Q: What does HISS + one-dimensional multiphonon theory with HSE06 coupling give for Cl on C's site in C (Fd-3m) (net spin 1 μB at charge +2 and 2 μB at charge +1) (remark: the spin is unsure; the carrier changes its orbital on the way; such values missed their lab check badly, and real capture can be far faster)?
A: The hole-capture cross section of the +1 charge state at room temperature, direct multiphonon process is 6.8e-23 cm².

Task: estimate the r2SCAN + one-dimensional multiphonon theory with HSE06 coupling result for the Co_Ti defect in rutile O2Ti (net spin 1 μB at charge 0 and 2 μB at charge -1, in a metastable form at charge -1) (remark: the same atoms are lower as another defect; a lower electronic state was found; depends on the cell's size; the host also self-traps holes; other routes probably dominate; depends on where the coupling is taken; such values missed their lab check badly, and real capture can be far faster).
Answer: hole-capture cross section of the -1 charge state at room temperature, direct multiphonon process 5.3e-19 cm²

Task: estimate the DD-r2SCAN + one-dimensional multiphonon theory with HSE06 coupling result for the Ir_Ga defect in ZB AsGa (net spin 0 μB at charge +2 and 1 μB at charge +1) (remark: such values missed their lab check badly, and real capture can be far faster).
Answer: hole-capture cross section of the +1 charge state at room temperature, direct multiphonon process 2.9e-15 cm²

Task: estimate the r2SCAN + one-dimensional multiphonon theory with HSE06 coupling result for the V_O-Sn_In associate in cubic In2O3 (on the In site with 6 O neighbours at a mean 2.19 Å, net spin 1 μB at charge +2 and 0 μB at charge +1) (remark: one charge is never the lowest (negative U); the pair isn't bound at some charges; from an extrapolated curve; near or past the s-wave limit, so it only shows fast capture; such values missed their lab check badly, and real capture can be far faster).
Answer: direct multiphonon-emission cross section for conduction-band electron capture at room temperature, q = +2 7.4e-12 cm²

Task: estimate the r2SCAN + one-dimensional multiphonon theory with HSE06 coupling result for the V_Si-Mg_Si associate in 4H-CSi (P6_3mc) (on the quasi-cubic site of Si and the quasi-cubic site of Si, net spin 0 μB at charge 0 and 1 μB at charge -1, in a metastable form at charge 0) (remark: the same atoms are lower as another defect; may be a broken-symmetry spin state; from an extrapolated curve; near or past the s-wave limit, so it only shows fast capture; depends on where the coupling is taken; such values missed their lab check badly, and real capture can be far faster).
Answer: hole-capture cross section of the -1 charge state at room temperature, direct multiphonon process 1.7e-13 cm²

Q: What does HSE06 + one-dimensional multiphonon theory give for the V_Al-C_N associate in wurtzite AlN (P6_3mc) (net spin 1 μB at charge +1 and 0 μB at charge 0, in a metastable form at charge +1) (remark: it has rearranged away from the named sites; one charge is never the lowest (negative U); the same atoms are lower as another defect; from an extrapolated curve; such values missed their lab check badly, and real capture can be far faster)?
A: The hole-capture cross section of the 0 charge state at room temperature, direct multiphonon process is 3.3e-20 cm², the hole-capture cross section of the 0 charge state at 150 K, direct multiphonon process is 3e-20 cm², the hole-capture cross section of the 0 charge state at 450 K, direct multiphonon process is 5.4e-20 cm², the hole capture coefficient Cp at room temperature by direct multiphonon capture, initial charge state 0 is 3e-13 cm³/s and the local Arrhenius activation energy of the cross-section for capturing a hole at charge 0, near 300 K is 0.02 eV.

Task: estimate the r2SCAN + one-dimensional multiphonon theory with HSE06 coupling result for a vacancy of Hf in HfZrO4 (Pc) (net spin 0 μB at charge 0 and 1 μB at charge -1) (remark: the same atoms are lower as another defect; a lower electronic state was found; the carrier changes its orbital on the way; one vibration describes it poorly; the host also self-traps holes; other routes probably dominate; such values missed their lab check badly, and real capture can be far faster).
Answer: hole-capture cross section of the -1 charge state at room temperature, direct multiphonon process 5.7e-21 cm²

Q: What does HSE06 + one-dimensional multiphonon theory give for the V_O-Sc_Hf associate in monoclinic HfO2 (on the O site with 4 Hf neighbours at a mean 2.20 Å, net spin 0 μB at charge -1 and 1 μB at charge -2) (remark: the pair isn't bound at some charges; such values missed their lab check badly, and real capture can be far faster)?
A: The direct multiphonon-emission cross section for conduction-band electron capture at room temperature, q = -1 is 1.6e-18 cm², the direct multiphonon-emission cross section for conduction-band electron capture at 150 K, q = -1 is 8e-20 cm², the direct multiphonon-emission cross section for conduction-band electron capture at 450 K, q = -1 is 6.9e-18 cm², the nonradiative electron capture coefficient at room temperature, direct multiphonon emission, for a center initially in charge state -1 is 1.5e-11 cm³/s and the activation energy of the electron capture cross-section near 300 K, charge state -1 is 0.10 eV.

Task: estimate the r2SCAN + one-dimensional multiphonon theory with HSE06 coupling result for the W_In-Sn_Ga associate in GaInO4Zn (P2/m) (with its cations ordered, on the In site with 6 O neighbours at a mean 2.19 Å, net spin 1 μB at charge +3 and 2 μB at charge +2) (remark: the same atoms are lower as another defect; the pair isn't bound at some charges; from an extrapolated curve; other routes probably dominate; such values missed their lab check badly, and real capture can be far faster).
Answer: direct multiphonon-emission cross section for conduction-band electron capture at room temperature, q = +3 1.2e-16 cm²

Q: What does r2SCAN + one-dimensional multiphonon theory with HSE06 coupling give for the Sb_Ga defect in GaSb-I (net spin 1 μB at charge +1 and 0 μB at charge 0) (remark: one charge would lose its carrier to a band; such values missed their lab check badly, and real capture can be far faster)?
A: The direct multiphonon-emission cross section for conduction-band electron capture at room temperature, q = +1 is 7e-16 cm².

Task: estimate the HSE06 + one-dimensional multiphonon theory result for the O_N defect in sinoite (N2OSi2) (net spin 1 μB at charge 0 and 0 μB at charge -1, in a metastable form at charge -1) (remark: one charge is never the lowest (negative U); such values missed their lab check badly, and real capture can be far faster).
Answer: direct multiphonon-emission cross section for conduction-band electron capture at room temperature, q = 0 9.6e-15 cm², direct multiphonon-emission cross section for conduction-band electron capture at 150 K, q = 0 1.1e-14 cm², direct multiphonon-emission cross section for conduction-band electron capture at 450 K, q = 0 1e-14 cm², nonradiative electron capture coefficient at room temperature, direct multiphonon emission, for a center initially in charge state 0 1.7e-07 cm³/s and activation energy of the electron capture cross-section near 300 K, charge state 0 0.00 eV

Q: What does HSE06 + one-dimensional multiphonon theory give for the Ni_La defect in hexagonal La2O3 (net spin 2 μB at charge -1 and 1 μB at charge -2, in a metastable form at charge -1) (remark: it has rearranged away from the named sites; the host also self-traps holes; other routes probably dominate; such values missed their lab check badly, and real capture can be far faster)?
A: The hole-capture cross section of the -2 charge state at room temperature, direct multiphonon process is 8e-24 cm², the hole-capture cross section of the -2 charge state at 450 K, direct multiphonon process is 6.4e-22 cm², the hole capture coefficient Cp at room temperature by direct multiphonon capture, initial charge state -2 is 6.2e-17 cm³/s and the local Arrhenius activation energy of the cross-section for capturing a hole at charge -2, near 300 K is 0.26 eV.

Task: estimate the r2SCAN + one-dimensional multiphonon theory with HSE06 coupling result for the V_Si-Zr_Si associate in low quartz (O2Si) (net spin 1 μB at charge -1 and 0 μB at charge -2) (remark: the same atoms are lower as another defect; it has rearranged away from the named sites; the repulsion is overstated; depends on where the coupling is taken; such values missed their lab check badly, and real capture can be far faster).
Answer: direct multiphonon-emission cross section for conduction-band electron capture at room temperature, q = -1 8.9e-23 cm²

Task: estimate the DD-r2SCAN + one-dimensional multiphonon theory with HSE06 coupling result for the Ta_Al defect in corundum (Al2O3) (net spin 1 μB at charge +1 and 2 μB at charge 0) (remark: other routes probably dominate; depends on where the coupling is taken; such values missed their lab check badly, and real capture can be far faster).
Answer: direct multiphonon-emission cross section for conduction-band electron capture at room temperature, q = +1 4.2e-22 cm²

Task: estimate the r2SCAN + one-dimensional multiphonon theory with HSE06 coupling result for the Co_Al defect in rhombohedral AlLaO3 (R-3c) (net spin 2 μB at charge 0 and 3 μB at charge -1, in a metastable form at charge 0) (remark: a lower electronic state was found; other routes probably dominate; such values missed their lab check badly, and real capture can be far faster).
Answer: hole-capture cross section of the -1 charge state at room temperature, direct multiphonon process 1.7e-16 cm²

Task: estimate the HSE06 + one-dimensional multiphonon theory result for the Ta_Ga defect in 3C-GaP (net spin 2 μB at charge 0 and 1 μB at charge -1) (remark: the spin is unsure; such values missed their lab check badly, and real capture can be far faster).
Answer: direct multiphonon-emission cross section for conduction-band electron capture at room temperature, q = 0 3e-15 cm², direct multiphonon-emission cross section for conduction-band electron capture at 150 K, q = 0 5.3e-15 cm², direct multiphonon-emission cross section for conduction-band electron capture at 450 K, q = 0 2.1e-15 cm², nonradiative electron capture coefficient at room temperature, direct multiphonon emission, for a center initially in charge state 0 5.7e-08 cm³/s and activation energy of the electron capture cross-section near 300 K, charge state 0 -0.02 eV